First-principles data

| formula | symmetry | functional | remark | energy of formation [eV/atom] |
|---|---|---|---|---|
| NiAlGe | F-43m | RPA@r²SCAN | - | -0.4 |
| Zn4AgInSc6 | I4/mmm | DFT (PBEsol) | - | -0.4 |
| CdAg2SiS2Se2 | Fmm2 | SCAN | doubtful: it includes the strain energy of another functional's geometry | -0.5 |
| ordered W0.625Mo0.375 | Pm | PBEsol+SOC | doubtful: it includes the strain energy of another functional's geometry | 0.1 |
| ordered In0.5Al0.5Te | Cm | revTPSS | doubtful: it includes the strain energy of another functional's geometry | -0.3 |
| IrSrLiH6 | F-43m | mBEEF | - | -0.6 |
| Cr4NbSc | F-43m | MACE-MPA-0 (machine-learned potential) | - | 0.0 |
| V2Hf2CN3 | Pmm2 | PET-OMat-S (machine-learned potential) | - | -1.2 |
| Ni2Mo | Fd-3m | vdW-DF | - | 0.0 |
| Ba4SbI2Cl3 | Cm | DFT (PBEsol) | - | -2.0 |
| CdCu2GeSe2Te2 | Fmm2 | DFT (PBEsol) | - | -0.2 |
| BaCdAu2Ga | I-4m2 | r²SCAN+D3(BJ)-ATM+SOC | - | -0.6 |